Computed values

RbZnSb [P-6m2], in the unit cell of RbZnAs | HSE06 hybrid DFT | theoretical direct gap Eg,dir: 1.328 eV
NaLiZrF6 [P312] | PET-MAD-S 1.6 (machine-learned potential) | V/N: 12.3 A^3/atom
ordered In0.6Al0.4P0.6Sb0.4 [R3m] | r²SCAN+rVV10 (remark: doubtful: it includes the strain energy of another functional's geometry) | formation energy from the elements: -0.29 eV per atom
Rh2ZnB2 [I4/mmm] | WC | density of electronic states g(E) within roughly 0.2 eV on either side of the Fermi level: 0.245 states/eV per atom
YNbN2 [P63/mmc], +4.5% biaxial strain in the (0001) plane | r2SCAN meta-GGA | strain component in the direction normal to (0001): -1.960 %
CuIn3Sb2Te2 [P-4m2], uniaxially strained by -3% along [100], zero transverse strain | r2SCAN meta-GGA (remark: without LO-TO splitting) | highest phonon wavenumber at q = 0 (without LO–TO splitting): 192 cm⁻¹
Pt5InGa [P4/mmm] | DFT (PBEsol) (remark: doubtful) | ρ(300 K): 20.5 μΩ cm
Ga2AlAs3 [P3m1] | AK13 | theoretical direct gap Eg,dir: 1.512 eV
Ti2Co3Al [Cmmm] | PBEsol+DMFT | theoretical VBM–CBM gap: 0.00 eV
BaY2O3 [C2/m] | DFT (PBEsol) | formation energy from the elements: -2.90 eV per atom
Na3ReO4 [I-42m] | r²SCAN+D3(BJ) | lowest optical-branch frequency at the BZ center (negative for an imaginary mode): 118.3 cm⁻¹ | mean electronic dielectric constant ε∞: 3.189 | static refractive index n(0) averaged over directions: 1.786 | birefringence Δn (ne − no): -0.098
PdCu7 [Fm-3m] | r2SCAN meta-GGA | e-ph coupling constant: 0.100 | electron mean free path (EMFP) at 300 K: 44.20 nm